According to r2SCAN, C40 VSi₂ (+2.4% [112̄0] uniaxial strain) has a calculated band gap of 0.0 eV. When unstrained VSi2 (P6222) is measured, the band gap is 0 eV (a metal, no gap).